First-principles data

Cd5Se3Te2 (I-4m2), point defect V_Cd^× (site 1 of 3), 30-atom cell, from the pure elements by DFT (PBEsol) -> energy of formation 2.50 eV
Sn8Cu5Au3 (P3m1), point defect V_Cu^× (site 4 of 5), 48-atom cell, from the pure elements by hybrid DFT (HSE06) (remark: doubtful: it includes the strain energy of another functional's geometry) -> energy of formation 0.44 eV